{"compound": "bilayer of WSSe (S-W-Se from the bottom) on MoSSe (S-Mo-Se from the bottom) in AbA BcB stacking", "system": "sites lettered from the bottom, anions in capitals, strained to a common lattice", "method": "r2SCAN+rVV10", "remark": "not checked against measurements", "valence band maximum relative to the vacuum above (at Γ) [eV]": -4.694, "share of the valence band maximum on layer 1 from the bottom [%]": 73, "share of the valence band maximum on layer 2 from the bottom [%]": 27, "conduction band minimum relative to the vacuum above (at K) [eV]": -3.466, "share of the conduction band minimum on layer 1 from the bottom [%]": 0.00, "share of the conduction band minimum on layer 2 from the bottom [%]": 100}
{"compound": "a stack of α-In2Se3-type Ga2Se3 (fourfold side down), α-In2Se3-type Ga2Se3 (fourfold side down) and α-In2Se3-type Ga2Se3 (fourfold side up) (bottom to top) in AbBcA BaAcB AcBbA stacking", "system": "sites lettered from the bottom, anions in capitals", "method": "optB86b-vdW", "remark": "not checked against measurements; rough, as the gap is nearly or fully closed", "valence band maximum relative to the vacuum above [eV]": -4.983, "conduction band minimum relative to the vacuum above [eV]": -4.923}
{"compound": "Ga2S3 (monolayer, structure type α-In2Se3)", "system": "at +4% biaxial strain, relaxed from a polar start, fourfold metal below and sixfold above", "method": "HSE06 on r2SCAN+rVV10 geometries", "remark": "not checked against measurements", "valence band maximum relative to the vacuum above (at 0.36 of the way from Γ to M) [eV]": -7.705, "conduction band minimum relative to the vacuum above (at Γ) [eV]": -5.358}
{"compound": "5-layer stack of WS2 in AbA CaC BcB AbA BaB stacking", "system": "sites lettered from the bottom, anions in capitals", "method": "HSE06 on r2SCAN+rVV10 geometries", "remark": "not checked against measurements", "valence band maximum relative to the vacuum above (at Γ) [eV]": -5.456, "share of the valence band maximum on layer 1 from the bottom [%]": 14, "share of the valence band maximum on layer 2 from the bottom [%]": 41, "share of the valence band maximum on layer 3 from the bottom [%]": 32, "share of the valence band maximum on layer 4 from the bottom [%]": 12, "share of the valence band maximum on layer 5 from the bottom [%]": 2}
{"compound": "a 5-layer stack of MoS2 in AbA BcB CbC BaB AcA stacking", "system": "sites lettered from the bottom, anions in capitals", "method": "rev-vdW-DF2 with spin-orbit coupling", "remark": "not checked against measurements", "valence band maximum relative to the vacuum above (at Γ) [eV]": -5.619, "share of the valence band maximum on layer 1 from the bottom [%]": 1, "share of the valence band maximum on layer 2 from the bottom [%]": 9, "share of the valence band maximum on layer 3 from the bottom [%]": 28, "share of the valence band maximum on layer 4 from the bottom [%]": 45, "share of the valence band maximum on layer 5 from the bottom [%]": 17}
{"compound": "single MoS2 sheet placed on a single polar sheet of CuGaP2Se6", "system": "2×2 on 1×1 cells, the polar layer strained to fit, the polar layer's dipole away from MoS2, which lies on its side without the Cu", "method": "HSE06 on r2SCAN+rVV10 geometries", "remark": "not checked against measurements", "valence band maximum relative to the vacuum above (at Γ in the supercell's folded zone) [eV]": -6.360, "share of the valence band maximum on layer 1 from the bottom [%]": 5, "share of the valence band maximum on layer 2 from the bottom [%]": 95, "conduction band minimum relative to the vacuum above (at Γ in the supercell's folded zone) [eV]": -4.527, "share of the conduction band minimum on layer 1 from the bottom [%]": 98, "share of the conduction band minimum on layer 2 from the bottom [%]": 2}
{"compound": "5-layer stack of WSe2 in AbA BcB CaC BcB CaC stacking", "system": "sites lettered from the bottom, anions in capitals", "method": "optB86b-vdW", "remark": "not checked against measurements", "valence band maximum relative to the vacuum above [eV]": -5.078, "conduction band minimum relative to the vacuum above [eV]": -3.995}
{"compound": "bilayer of PtSSe (S-Pt-Se from the bottom) on H-MoTe2 in AbA BaC stacking", "system": "sites lettered from the bottom, anions in capitals, strained to a common lattice", "method": "optB86b-vdW", "remark": "not checked against measurements", "valence band maximum relative to the vacuum above [eV]": -4.774, "conduction band minimum relative to the vacuum above [eV]": -4.312}